| compound | symmetry | system | functional | remark | result |
|---|---|---|---|---|---|
| trigonal HgGaSTe | P-3m1, trigonal | - | HSE06+D3(BJ) | - | softest optical mode frequency at q = 0 (negative if unstable) 16.74 cm-1 |
| orthorhombic Ga2Al2As3Sb | Cmm2, orthorhombic | +3% axial strain in the [010] direction | MACE-MPA-0 (machine-learned potential) | - | softest optical mode frequency at q = 0 (negative if unstable) 71.18 cm-1 |
| tetragonal ScZrGa | I4mm, tetragonal | in the ScZrAl lattice | r2SCAN | without LO-TO splitting | highest-frequency Γ mode without LO–TO splitting 207 cm-1 |
| hexagonal MgGeS2 | P63mc, hexagonal | - | LDA | - | theoretical energy band gap 1.2 eV |